DFT results

| crystal | space group | system | functional | remark | result |
|---|---|---|---|---|---|
| cubic Pd | Fm-3m | He–vacancy complex, He at a site neighboring 12 Pd | r²SCAN | not checked against measurements; run without spin, though r2SCAN would give the crystal moments | Eb of interstitial He to the vacancy (no ZPE, Eb > 0 for attraction) 2.61 eV; E_bind(He_i–vacancy) incl. ZPE (attraction positive) 2.63 eV |
| hexagonal TaN | P-62m | one He atom captured by the Ta monovacancy, minimum-energy Ta position, He coordination: 6 N + 2 Ta | r²SCAN+rVV10 on rescaled r²SCAN geometries | not checked against measurements | Eb of interstitial He to the vacancy (no ZPE, Eb > 0 for attraction) 4.08 eV; trapping energy of interstitial helium at the vacancy (positive if trapping is favourable, including r2SCAN zero-point energy) 4.07 eV |
| cubic CoSi2 | Fm-3m | one He atom captured by the Si monovacancy, helium with 7 Si and 6 Co in its coordination shell | r²SCAN | not checked against measurements; a site further from the vacancy may bind it more | Eb of interstitial He to the vacancy (no ZPE, Eb > 0 for attraction) 0.01 eV; E_bind(He_i–vacancy) incl. ZPE (attraction positive) 0.02 eV |
| orthorhombic TiSi | Pnma | one He atom captured by the Si monovacancy, He at a site neighboring 3 Ti | r²SCAN+rVV10 on rescaled r²SCAN geometries | not checked against measurements | Eb of interstitial He to the vacancy (no ZPE, Eb > 0 for attraction) 2.93 eV; trapping energy of interstitial helium at the vacancy (positive if trapping is favourable, including r2SCAN zero-point energy) 2.93 eV |